Q: What does LAK on r2SCAN geometries give for a Ga atom (bonded to 5 O at 1.87 to 2.15 Å) in amorphous In-Ga-Zn-O (In:Ga:Zn = 1:1:2) (defect-free quenched configuration #4) (remark: such values missed their lab check; a learned potential made the glass)?
A: The quadrupole coupling C_Q of ⁷¹Ga is -12.4 MHz.

Task: estimate the HSE06 result for the tin-hydrogen pair (Sn_Si–H_i) in alpha-quartz SiO2 (charge 0, spin 1/2, about C1 symmetry, nucleus: O with 1 Si at 1.61 Å and 1 Sn at 1.95 Å, 1.95 Å from the atom with the most spin).
Answer: net p spin on the atom (in its PAW sphere) 0.099 electrons

Q: What does harmonic transition-state theory on rev-vdW-DF2 give for the reaction RuOF4* + BH2* → RuOF3* + BH2F* on Ru(0001) (remark: this method missed its lab check on barriers)?
A: The log10 of the forward rate constant in s⁻¹ (200 °C, per site at unit coverages) is 6.8, the log10 of the forward rate constant in s⁻¹ (300 °C, per site at unit coverages) is 8.0 and the log10 of the forward rate constant in s⁻¹ (400 °C, per site at unit coverages) is 8.8.

Q: What does transition-state theory on r2SCAN+rVV10 give for the reaction Ru(EtCp)2 → C14H17Ru* + H* (by C-H scission; Ru(EtCp)2 = bis(ethylcyclopentadienyl)ruthenium) at a full inhibitor layer of butanal (bound by butanal → C4H7O* + ½ H2; 5.9 per nm²), less one molecule per cell, on Mo (110), bare (1.54 nm² supercell, gas pressure 10 Pa) (remark: not checked against measurements; assumes that the H is carried off; with estimated vibrations)?
A: The log10 of the net rate per site in s⁻¹, ignoring competing reactions (150 °C) is -13.2, the log10 of the net rate per site in s⁻¹, ignoring competing reactions (250 °C) is -10.9 and the log10 of the net rate per site in s⁻¹, ignoring competing reactions (350 °C) is -9.4.

Task: estimate the RPBE//r2SCAN+rVV10 result for the reaction HCl(g) → HCl(surface, split or whole) on initially bare Si0.5Ge0.5(100), with buckled dimers (p(2×2)), after adsorbing 4.9 HCl per nm² (1.23 nm² cell) (remark: r2SCAN+rVV10 missed its lab check on metals; a rebuilt layer, which a real surface needn't reach; one random arrangement of the alloy).
Answer: mean reaction energy (from zero up to this coverage) -1.38 eV and mean reaction energy (from 3.3 per nm² up to this coverage) -0.43 eV

Task: estimate the HSE06 on r2SCAN geometries result for an O atom (bonded to 1 In and 2 Ga at 1.83 to 2.11 Å) in underdense amorphous InGaZnO4 of density 5.24 g/cm³ (defect-free quenched configuration #7) (remark: such values missed their lab check; a learned potential made the glass).
Answer: quadrupole coupling C_Q of ¹⁷O 4.97 MHz

Task: estimate the harmonic transition-state theory on RPBE//rev-vdW-DF2 result for the reaction NH3* → NH2* + H* on Ir(111) precovered with 1.2 (EtCp) per nm² (1.61 nm² cell).
Answer: log10 of the forward rate constant in s⁻¹ (200 °C) 1.3, log10 of the forward rate constant in s⁻¹ (300 °C) 3.3, log10 of the forward rate constant in s⁻¹ (400 °C) 4.7 and log10 of the backward rate constant in s⁻¹ (300 °C, per site at unit coverages) 7.5

Task: estimate the CCSD(T)//ωB97X-D3(BJ) result for gaseous HfCl2(OMe) (name: dichloro(methoxo)hafnium) (remark: not checked against measurements).
Answer: vertical ionization energy 7.36 eV, adiabatic ionization energy 7.14 eV, vertical electron affinity 1.02 eV, adiabatic electron affinity 1.07 eV and anion vertical detachment energy 1.14 eV

Q: What does transition-state theory on r2SCAN+rVV10 give for the reaction N-SiCl3* + NH3 → N-SiCl2(NH2)* + HCl (co-reactant's ligand exchange; following N-H* + SiCl4 → N-SiCl3* + HCl; the grafted Si is bonded to one NH of the surface) on β-Si3N4 (0001) surface with NH2 and NH densities of 6.0 and 6.0 nm⁻², respectively (cell cross-section 1.50 nm² parallel to the surface) (remark: this method missed its lab check on barriers; the products lie above the transition state)?
A: The log10 of the rate of crossing the barrier in s⁻¹ (from the gas at 1 Torr, per free site, 100 °C) is -0.7, the log10 of the rate of crossing the barrier in s⁻¹ (from the gas at 1 Torr, per free site, 200 °C) is -0.3, the log10 of the rate of crossing the barrier in s⁻¹ (from the gas at 1 Torr, per free site, 300 °C) is 0.0, the log10 of the rate of crossing the barrier in s⁻¹ (from the gas at 1 Torr, per free site, 400 °C) is 0.2, the log10 of the rate constant of crossing the barrier in s⁻¹ (from the adsorbed state, 100 °C) is 7.9 and the log10 of the rate constant of crossing the barrier in s⁻¹ (from the adsorbed state, 200 °C) is 9.0.

Q: What does DD-PBE0 on HSE06 geometries give for an interstitial molybdenum atom (Mo_i) in monoclinic HfO2 (charge -3, spin 1/2, about C1 symmetry, nucleus: Hf with 7 O at 2.10 to 2.28 Å and 1 Mo at 2.55 Å, 2.55 Å from the atom with the most spin) (remark: hardly checked against measurements for such a metal; this charge is never the stable one; the orbital term is left out, and may be large; the isotropic part lacks core polarization)?
A: The isotropic ¹⁷⁷Hf hyperfine coupling a is 40.4 MHz and the axial ¹⁷⁷Hf hyperfine coupling b (A∥ = a + 2b) is 6.35 MHz.

Task: estimate the HSE06 on r2SCAN+rVV10 geometries result for 5-layer MoS2 with AbA BcB AbA CaC AbA stacking (site order: bottom to top, uppercase = anion) (remark: not checked against measurements).
Answer: conduction band minimum relative to the vacuum above (at K) -4.268 eV, share of the conduction band minimum on layer 1 from the bottom 0.00 %, share of the conduction band minimum on layer 2 from the bottom 0.00 %, share of the conduction band minimum on layer 3 from the bottom 0.00 %, share of the conduction band minimum on layer 4 from the bottom 100 % and share of the conduction band minimum on layer 5 from the bottom 0.00 %

Q: What does HSE06 + Boltzmann transport with a constant relaxation time give for La2Ni2In (space group Pbam) (r2SCAN structure, axes c < a < b) (remark: the same calculation in r2SCAN missed its lab check on Hall coefficients for a constant mean free path; so anisotropic that a polycrystal's value can lie far from the mean)?
A: The ordinary weak-field Hall coefficient at 295 K (negative if electron-like) (field along a) is 0.853 ×10⁻¹⁰ m³/C, the ordinary weak-field Hall coefficient at 295 K (negative if electron-like) (field along b) is -1.89 ×10⁻¹⁰ m³/C, the ordinary weak-field Hall coefficient at 295 K (negative if electron-like) (field along c) is -7.29 ×10⁻¹⁰ m³/C and the ordinary weak-field Hall coefficient at 295 K (negative if electron-like) (averaged over directions) is -2.78 ×10⁻¹⁰ m³/C.